First-principles data

H/Si0.5Ge0.5(100)-(2×1) with 1 H on every dimer atom, reaction Si-H* + InMe3 → Si-InMe2* + CH4 (ligand exchange on a hydrogen-ended surface), cell cross-section 1.22 nm² parallel to the surface; transition-state theory on r²SCAN+rVV10 (remark: not checked against measurements; one random arrangement of the alloy); log10 of the rate of crossing the barrier in s⁻¹ (from the gas at 1 Torr, per free site, 100 °C): -7.6; log10 of the rate of crossing the barrier in s⁻¹ (from the gas at 1 Torr, per free site, 200 °C): -6.0; log10 of the rate of crossing the barrier in s⁻¹ (from the gas at 1 Torr, per free site, 300 °C): -4.9; log10 of the rate of crossing the barrier in s⁻¹ (from the gas at 1 Torr, per free site, 400 °C): -4.2; log10 of the rate constant of crossing the barrier in s⁻¹ (from the adsorbed state, 100 °C): -1.1; log10 of the rate constant of crossing the barrier in s⁻¹ (from the adsorbed state, 200 °C): 1.7
α-cristobalite SiO2(101) surface with 4.9 single silanol groups/nm², reaction Y-O-H* + ZnEt2 → Y-O-ZnEt* + C2H6 (next cycle's ligand exchange; following O-H* + YCp3 → O-Y(C5H5)2* + CpH and then O-Y(C5H5)2* + H2O → O-Y(C5H5)(OH)* + CpH and then O-Y(C5H5)(OH)* + H2O → O-Y(OH)2* + CpH; the grafted Y is bonded to three O and one OH of the surface), calculated in a cell of 1.63 square nanometers; transition-state theory on r²SCAN+rVV10 (remark: this method missed its lab check on barriers; a surface group had already gained or lost an atom, unlike in the equation; the reference surface relaxed to a lower form; the starting fragment isn't quite the equation's); log10 of the rate of crossing the barrier in s⁻¹ (from the gas at 1 Torr, per free site, 200 °C): -2.0; log10 of the rate of crossing the barrier in s⁻¹ (from the gas at 1 Torr, per free site, 300 °C): -1.5; log10 of the rate of crossing the barrier in s⁻¹ (from the gas at 1 Torr, per free site, 400 °C): -1.2; log10 of the rate constant of crossing the barrier in s⁻¹ (from the adsorbed state, 100 °C): -3.9; log10 of the rate constant of crossing the barrier in s⁻¹ (from the adsorbed state, 200 °C): -0.2; log10 of the rate constant of crossing the barrier in s⁻¹ (from the adsorbed state, 300 °C): 2.1
Si(110) capped by a monolayer of H, one on each topmost Si, etch step (*Si)(*SiH)2SiI + I(g) → (*SiH)2SiI2 + *Si• (I• breaking the Si-Si back bond), simulation cell with a 1.25 nm² cross-section parallel to the surface; transition-state theory on rev-vdW-DF2//r²SCAN+rVV10 (remark: r2SCAN+rVV10 missed its lab check on barriers; semilocal DFT tends to lower or remove radicals' barriers; without the halogen atom's spin-orbit coupling); log10 of the rate of crossing the barrier in s⁻¹ (from the gas at 1 Torr, per free site, 250 °C): 3.8; log10 of the rate of crossing the barrier in s⁻¹ (from the gas at 1 Torr, per free site, 600 °C): 4.1
clean In-adatom InN(000-1)-(2×2) surface, reaction CH4(g) → CH3* + H* (dissociative adsorption; CH3 goes to the In adatom and H to the N rest atom) at an adatom and the nearest rest atom (bare In and bare N), cell cross-section 1.30 nm² parallel to the surface; transition-state theory on RPBE//r²SCAN+rVV10 (remark: r2SCAN+rVV10 missed its lab check on barriers; a spin crossing wasn't calculated); log10 of the rate of crossing the barrier in s⁻¹ (from the gas at 1 Torr, per free site, 400 °C): -0.2; log10 of the rate of crossing the barrier in s⁻¹ (from the gas at 1 Torr, per free site, 550 °C): 0.8; log10 of the rate of crossing the barrier in s⁻¹ (from the gas at 1 Torr, per free site, 700 °C): 1.5
bare Ge(111), with adatoms and rest atoms (2×2), etch step CH2F2(g) → CH2F (on 1 Ge) + F (on 1 Ge) (CH2F2 breaking its C-F bond), computational cell spanning 1.66 nm² in the surface plane; transition-state theory on r²SCAN+rVV10 (remark: not checked against measurements); log10 of the rate of crossing the barrier in s⁻¹ (from the gas at 1 Torr, per free site, 25 °C): -15.0; log10 of the rate of crossing the barrier in s⁻¹ (from the gas at 1 Torr, per free site, 250 °C): -7.8; log10 of the rate of crossing the barrier in s⁻¹ (from the gas at 1 Torr, per free site, 600 °C): -3.7; log10 of the rate constant of crossing the barrier in s⁻¹ (from the adsorbed state, 25 °C): -8.1; log10 of the rate constant of crossing the barrier in s⁻¹ (from the adsorbed state, 250 °C): 0.1
monoclinic HfO2(-111) hydroxylated to 2.3 terminal OH/nm² and 2.3 bridging OH/nm², reaction O-H* + SiH3Cl → O-SiH3* + HCl (first ligand exchange), calculated in a cell of 1.31 square nanometers; transition-state theory on rev-vdW-DF2//r²SCAN+rVV10 (remark: r2SCAN+rVV10 missed its lab check on barriers; a higher saddle may lie on the way; a lower path may exist; other bonds change too); log10 of the rate of crossing the barrier in s⁻¹ (from the gas at 1 Torr, per free site, 200 °C): 0.4; log10 of the rate of crossing the barrier in s⁻¹ (from the gas at 1 Torr, per free site, 300 °C): 0.7; log10 of the rate of crossing the barrier in s⁻¹ (from the gas at 1 Torr, per free site, 400 °C): 1.0; log10 of the rate constant of crossing the barrier in s⁻¹ (from the adsorbed state, 100 °C): -2.3; log10 of the rate constant of crossing the barrier in s⁻¹ (from the adsorbed state, 200 °C): 1.3; log10 of the rate constant of crossing the barrier in s⁻¹ (from the adsorbed state, 300 °C): 3.7
otherwise clean (110)-oriented GaSb surface, reaction PH3(g) + Cl* → PH2* + HCl(g) (exchange with a surface group; the molecule's H atom bonds to the surface group's Cl atom, and the rest of the molecule stays on the surface) at a surface Ga atom, co-adsorbed H on an adjacent Sb, slab supercell with 1.58 nm² surface area per side; transition-state theory on rev-vdW-DF2//r²SCAN+rVV10 (remark: not checked against measurements; the products lie above the transition state; the saddle may be that of another motion); log10 of the rate of crossing the barrier in s⁻¹ (from the gas at 1 Torr, per free site, 400 °C): 0.7; log10 of the rate of crossing the barrier in s⁻¹ (from the gas at 1 Torr, per free site, 550 °C): 1.2; log10 of the rate of crossing the barrier in s⁻¹ (from the gas at 1 Torr, per free site, 700 °C): 1.6; log10 of the rate constant of crossing the barrier in s⁻¹ (from the adsorbed state, 400 °C): 5.8; log10 of the rate constant of crossing the barrier in s⁻¹ (from the adsorbed state, 550 °C): 7.2; log10 of the rate constant of crossing the barrier in s⁻¹ (from the adsorbed state, 700 °C): 8.1
β-phase ZrF4(100) with a single added ZrF4 unit, ligand transfer F* + SiCl4 → Cl* + SiFCl3, which hands Cl to the added Zr atom (originally bonded to 6 F; already with 2 Cl in place of as many F), simulation cell with a 1.54 nm² cross-section parallel to the surface; transition-state theory on r²SCAN+rVV10 (remark: this method missed its lab check on barriers; the products lie above the transition state); log10 of the rate of crossing the barrier in s⁻¹ (from the gas at 1 Torr, per free site, 150 °C): -2.8; log10 of the rate of crossing the barrier in s⁻¹ (from the gas at 1 Torr, per free site, 250 °C): -2.3; log10 of the rate of crossing the barrier in s⁻¹ (from the gas at 1 Torr, per free site, 350 °C): -1.8; log10 of the rate constant of crossing the barrier in s⁻¹ (from the adsorbed state, 150 °C): 2.2; log10 of the rate constant of crossing the barrier in s⁻¹ (from the adsorbed state, 250 °C): 3.9; log10 of the rate constant of crossing the barrier in s⁻¹ (from the adsorbed state, 350 °C): 5.1
hydroxylated rutile SnO2(110), with 4.7 terminal OH and 4.7 bridging OH per nm², reaction O-H* + SnCl2 → O-SnCl* + HCl (first ligand exchange), 1.29 nm² cell; transition-state theory on rev-vdW-DF2//r²SCAN+rVV10 (remark: r2SCAN+rVV10 missed its lab check on barriers; a lower path may exist; sensitive to the slab's thickness; the products lie above the transition state); log10 of the rate of crossing the barrier in s⁻¹ (from the gas at 1 Torr, per free site, 300 °C): 3.3; log10 of the rate of crossing the barrier in s⁻¹ (from the gas at 1 Torr, per free site, 400 °C): 3.0
β-Si3N4(0001) with 6.0 × 10¹⁴ F/cm² and 6.0 × 10¹⁴ NH/cm², etch step (*N)SiF3 + H(g) → *N• + SiHF3(g) (H• breaking the last Si-N back bond, from the Si side; once the site has reacted with 2 HF), computational cell spanning 1.50 nm² in the surface plane; transition-state theory on r²SCAN+rVV10 (remark: this method missed its lab check on barriers; a lower path may exist; semilocal DFT tends to lower or remove radicals' barriers); log10 of the rate of crossing the barrier in s⁻¹ (from the gas at 1 Torr, per free site, 25 °C): -8.8; log10 of the rate of crossing the barrier in s⁻¹ (from the gas at 1 Torr, per free site, 250 °C): -3.0; log10 of the rate of crossing the barrier in s⁻¹ (from the gas at 1 Torr, per free site, 600 °C): 0.0
SrO termination of the clean tetragonal SrTiO3(001) surface, etch step CH2F2(g) → CH2F (on 1 O and 1 Sr) + F (on 2 Sr), with the surface's Ti-O and Sr-O parted (CH2F2 breaking its C-F bond), simulation cell with a 1.21 nm² cross-section parallel to the surface; transition-state theory on ωB97M-V//r²SCAN+rVV10 (remark: not checked against measurements); log10 of the rate of crossing the barrier in s⁻¹ (from the gas at 1 Torr, per free site, 25 °C): -25.3; log10 of the rate of crossing the barrier in s⁻¹ (from the gas at 1 Torr, per free site, 250 °C): -13.7; log10 of the rate of crossing the barrier in s⁻¹ (from the gas at 1 Torr, per free site, 600 °C): -7.2; log10 of the rate constant of crossing the barrier in s⁻¹ (from the adsorbed state, 25 °C): -22.9; log10 of the rate constant of crossing the barrier in s⁻¹ (from the adsorbed state, 250 °C): -7.7; log10 of the rate constant of crossing the barrier in s⁻¹ (from the adsorbed state, 600 °C): 0.4
bare InP(110), etch step PF3(g) → F (on 1 In) + PF2 (on 1 P) (PF3 breaking its P-F bond), 1.47 nm² cell; transition-state theory on r²SCAN+rVV10 (remark: not checked against measurements; the saddle may be that of another motion); log10 of the rate of crossing the barrier in s⁻¹ (from the gas at 1 Torr, per free site, 25 °C): 0.4; log10 of the rate of crossing the barrier in s⁻¹ (from the gas at 1 Torr, per free site, 250 °C): 0.9; log10 of the rate of crossing the barrier in s⁻¹ (from the gas at 1 Torr, per free site, 600 °C): 1.3; log10 of the rate constant of crossing the barrier in s⁻¹ (from the adsorbed state, 25 °C): 4.0; log10 of the rate constant of crossing the barrier in s⁻¹ (from the adsorbed state, 250 °C): 7.4; log10 of the rate constant of crossing the barrier in s⁻¹ (from the adsorbed state, 600 °C): 9.3
Ge(001)-(2×1):H, reaction GeH3SiH3(g) + H* → GeH3* + SiH4(g) (exchange with a surface group; the two bonds swap partners) at a surface Sn atom next to Ge, cell cross-section 2.56 nm² parallel to the surface; transition-state theory on HSE06-D3(BJ)//r²SCAN+rVV10 (remark: not checked against measurements); log10 of the rate of crossing the barrier in s⁻¹ (from the gas at 1 Torr, per free site, 300 °C): -9.2; log10 of the rate of crossing the barrier in s⁻¹ (from the gas at 1 Torr, per free site, 400 °C): -7.5; log10 of the rate of crossing the barrier in s⁻¹ (from the gas at 1 Torr, per free site, 500 °C): -6.3; log10 of the rate constant of crossing the barrier in s⁻¹ (from the adsorbed state, 300 °C): -2.3; log10 of the rate constant of crossing the barrier in s⁻¹ (from the adsorbed state, 400 °C): -0.1; log10 of the rate constant of crossing the barrier in s⁻¹ (from the adsorbed state, 500 °C): 1.6
pristine InAs(110) surface, reaction AlMe3 → AlMe2* + Me* (dissociative adsorption), cell cross-section 1.57 nm² parallel to the surface; transition-state theory on r²SCAN+rVV10 (remark: this method missed its lab check on barriers); log10 of the rate of crossing the barrier in s⁻¹ (from the gas at 1 Torr, per free site, 400 °C): 4.5; log10 of the rate constant of crossing the barrier in s⁻¹ (from the adsorbed state, 100 °C): 5.5; log10 of the rate constant of crossing the barrier in s⁻¹ (from the adsorbed state, 200 °C): 7.1; log10 of the rate constant of crossing the barrier in s⁻¹ (from the adsorbed state, 300 °C): 8.2; log10 of the rate constant of crossing the barrier in s⁻¹ (from the adsorbed state, 400 °C): 8.9
4H-SiC(0001), with one H on each top Si atom, etch step (*C)3Si• + COF2(g) → (*C)3SiF + COF(g) (the dangling bond taking F from COF2), 0.98 nm² cell; transition-state theory on RPBE//r²SCAN+rVV10 (remark: r2SCAN+rVV10 missed its lab check on barriers; on the hexagonally stacked one of this polytype's two terraces; semilocal DFT tends to lower or remove radicals' barriers); log10 of the rate of crossing the barrier in s⁻¹ (from the gas at 1 Torr, per free site, 25 °C): -13.5; log10 of the rate of crossing the barrier in s⁻¹ (from the gas at 1 Torr, per free site, 250 °C): -6.4; log10 of the rate of crossing the barrier in s⁻¹ (from the gas at 1 Torr, per free site, 600 °C): -2.3
H-covered AlN(000-1), reaction GaCl(g) + H* → GaHCl* (insertion in a surface bond) at a surface N atom, H on three top atoms in four, 1.00 nm² cell; transition-state theory on r²SCAN+rVV10 (remark: not checked against measurements); log10 of the rate of crossing the barrier in s⁻¹ (from the gas at 1 Torr, per free site, 1100 °C): 2.0; log10 of the rate of crossing the barrier in s⁻¹ (from the gas at 1 Torr, per free site, 1350 °C): 2.2; log10 of the rate of crossing the barrier in s⁻¹ (from the gas at 1 Torr, per free site, 1600 °C): 2.4; log10 of the rate constant of crossing the barrier in s⁻¹ (from the adsorbed state, 1100 °C): 7.0; log10 of the rate constant of crossing the barrier in s⁻¹ (from the adsorbed state, 1350 °C): 7.9; log10 of the rate constant of crossing the barrier in s⁻¹ (from the adsorbed state, 1600 °C): 8.6
GaF3(01-12) at its fivefold site, ligand transfer F* + SiCl3(CH3) → Cl* + SiFCl2(CH3), which hands Cl to a top Ga atom (originally bonded to 5 F), 2.01 nm² cell; transition-state theory on r²SCAN+rVV10 (remark: this method missed its lab check on barriers); log10 of the rate of crossing the barrier in s⁻¹ (from the gas at 1 Torr, per free site, 250 °C): 4.0; log10 of the rate of crossing the barrier in s⁻¹ (from the gas at 1 Torr, per free site, 350 °C): 3.3; log10 of the rate constant of crossing the barrier in s⁻¹ (from the adsorbed state, 150 °C): 7.2; log10 of the rate constant of crossing the barrier in s⁻¹ (from the adsorbed state, 250 °C): 8.1; log10 of the rate constant of crossing the barrier in s⁻¹ (from the adsorbed state, 350 °C): 8.8
otherwise H-covered diamond(001)-2×1, reaction B(CH3)3(g) → B(CH3)2* + CH3* (dissociative adsorption) at the two atoms of one dimer (bare C and bare C), 1.01 nm² cell; transition-state theory on rev-vdW-DF2//r²SCAN+rVV10 (remark: r2SCAN+rVV10 missed its lab check on barriers); log10 of the rate of crossing the barrier in s⁻¹ (from the gas at 1 Torr, per free site, 700 °C): -2.9; log10 of the rate of crossing the barrier in s⁻¹ (from the gas at 1 Torr, per free site, 900 °C): -2.4; log10 of the rate of crossing the barrier in s⁻¹ (from the gas at 1 Torr, per free site, 1100 °C): -2.1; log10 of the rate constant of crossing the barrier in s⁻¹ (from the adsorbed state, 700 °C): 6.8
am-Al2O3 with 7.2 F per nm² of surface, ligand transfer F* + GaCl3 → Cl* + GaFCl2, which hands Cl to a top Al atom (originally bonded to 2 O and 2 F), simulation cell with a 1.11 nm² cross-section parallel to the surface; transition-state theory on HSE06-D3(BJ)//r²SCAN+rVV10 (remark: r2SCAN+rVV10 missed its lab check on barriers; a higher saddle may lie on the way; a lower path may exist; one patch of a glass that a learned potential made; the products lie above the transition state; the surface is metastable, as it has a lower form); log10 of the rate of crossing the barrier in s⁻¹ (from the gas at 1 Torr, per free site, 350 °C): 3.6; log10 of the rate constant of crossing the barrier in s⁻¹ (from the adsorbed state, 150 °C): -0.5; log10 of the rate constant of crossing the barrier in s⁻¹ (from the adsorbed state, 250 °C): 2.0; log10 of the rate constant of crossing the barrier in s⁻¹ (from the adsorbed state, 350 °C): 3.7
unmodified anatase TiO2(001), etch step *TiF3 + HF(g) → *TiF3-F + H (on 1 OH) (HF splitting its H-F bond; once the site has reacted with 3 HF), simulation cell with a 1.28 nm² cross-section parallel to the surface; transition-state theory on rev-vdW-DF2//r²SCAN+rVV10 (remark: not checked against measurements; the surface is metastable, as it has a lower form); log10 of the rate of crossing the barrier in s⁻¹ (from the gas at 1 Torr, per free site, 600 °C): 4.1; log10 of the rate constant of crossing the barrier in s⁻¹ (from the adsorbed state, 25 °C): 9.4; log10 of the rate constant of crossing the barrier in s⁻¹ (from the adsorbed state, 250 °C): 10.7; log10 of the rate constant of crossing the barrier in s⁻¹ (from the adsorbed state, 600 °C): 11.4
hydrogen-terminated (001) surface of GaP with 2×2 periodicity, reaction Zn(C2H5)2(g) + H* → ZnC2H5* + C2H6(g) (exchange with a surface group; the molecule's C atom bonds to the surface group's H atom, and the rest of the molecule stays on the surface) at a surface P atom, each dimer capped by a single H, 1.18 nm² supercell; transition-state theory on rev-vdW-DF2//r²SCAN+rVV10 (remark: not checked against measurements); log10 of the rate of crossing the barrier in s⁻¹ (from the gas at 1 Torr, per free site, 400 °C): -0.2; log10 of the rate of crossing the barrier in s⁻¹ (from the gas at 1 Torr, per free site, 550 °C): 0.2; log10 of the rate of crossing the barrier in s⁻¹ (from the gas at 1 Torr, per free site, 700 °C): 0.6; log10 of the rate constant of crossing the barrier in s⁻¹ (from the adsorbed state, 400 °C): 7.3; log10 of the rate constant of crossing the barrier in s⁻¹ (from the adsorbed state, 550 °C): 8.4; log10 of the rate constant of crossing the barrier in s⁻¹ (from the adsorbed state, 700 °C): 9.1
(110)-oriented AlAs surface, otherwise free of adsorbates, reaction AsH3(g) + Cl* → AsH2* + HCl(g) (exchange with a surface group; the molecule's H atom bonds to the surface group's Cl atom, and the rest of the molecule stays on the surface) at a surface Al atom, an adjacent arsenic terminated by hydrogen, lateral cell area 1.36 nm²; transition-state theory on HSE06-D3(BJ)//r²SCAN+rVV10 (remark: not checked against measurements; the barrier may be largely the molecule's release from another site; the products lie above the transition state; the saddle may be that of another motion); log10 of the rate of crossing the barrier in s⁻¹ (from the gas at 1 Torr, per free site, 400 °C): -2.9; log10 of the rate of crossing the barrier in s⁻¹ (from the gas at 1 Torr, per free site, 550 °C): -1.8; log10 of the rate of crossing the barrier in s⁻¹ (from the gas at 1 Torr, per free site, 700 °C): -1.1; log10 of the rate constant of crossing the barrier in s⁻¹ (from the adsorbed state, 400 °C): -1.2; log10 of the rate constant of crossing the barrier in s⁻¹ (from the adsorbed state, 550 °C): 1.4; log10 of the rate constant of crossing the barrier in s⁻¹ (from the adsorbed state, 700 °C): 3.1
pristine TiN(100) surface, etch step CH3Cl(g) → CH3 (on 1 Ti) + Cl (on 1 Ti) (CH3Cl breaking its C-Cl bond), simulation cell with a 1.16 nm² cross-section parallel to the surface; transition-state theory on r²SCAN+rVV10 (remark: not checked against measurements; its electronic state is in doubt); log10 of the rate of crossing the barrier in s⁻¹ (from the gas at 1 Torr, per free site, 250 °C): 4.5; log10 of the rate of crossing the barrier in s⁻¹ (from the gas at 1 Torr, per free site, 600 °C): 4.1; log10 of the rate constant of crossing the barrier in s⁻¹ (from the adsorbed state, 25 °C): 7.5; log10 of the rate constant of crossing the barrier in s⁻¹ (from the adsorbed state, 250 °C): 10.0; log10 of the rate constant of crossing the barrier in s⁻¹ (from the adsorbed state, 600 °C): 11.4